non-crystalline SiO2 carrying 4.1 Si-CH3 terminations per nm² of surface, surface O atom (bonded to 2 Si, and to Al of the adsorbate; 1.5 Å below the adsorbate-free surface's top heavy atom) beside intact adsorbed AlEt3, coverage 0.69 per nm²
functional: r2SCAN ΔSCF on r2SCAN+rVV10 geometries
remark: its lab check passed, but had no case like this; one small patch, and a learned potential made the glass; at best metastable, as a reacted form is lower
O 1s binding energy (referenced to the vacuum level of the adsorbate-free surface, calibrated to one measured line): 537.84 eV
E_B(O 1s) − E_B(substrate O 1s): 0.51 eV
O 1s XPS shift due to initial-state effects, measured from the substrate's own peak: 0.64 eV
final-state term of ΔE_B(O 1s) relative to the substrate peak: -0.13 eV

clean monoclinic HfO2(001) surface, surface O atom (bonded to 4 Hf; 2.0 Å below the surface's top heavy atom; one of 4 alike)
functional: HSE06 ΔSCF on r2SCAN+rVV10 geometries
remark: its lab check passed, but had no case like this; the surface is metastable, as it has a lower form
O 1s XPS binding energy on the vacuum scale with single-line experimental calibration: 536.37 eV
E_B(O 1s) − E_B(substrate O 1s): 0.32 eV

(0001)-oriented α-Al2O3 with its surface hydroxylated to 15.3 bridging OH per nm², surface O atom (bonded to H and 2 Al, and to Zr of the adsorbate; donating 2 H bonds to O; 0.1 Å above the adsorbate-free surface's top heavy atom) beside intact adsorbed Zr(NEtMe)4, coverage 0.73 per nm²
functional: PBEsol ΔSCF on r2SCAN+rVV10 geometries
remark: its lab check passed, but had no case like this
O 1s binding energy (referenced to the vacuum level of the adsorbate-free surface, calibrated to one measured line): 535.42 eV
E_B(O 1s) − E_B(substrate O 1s): 1.08 eV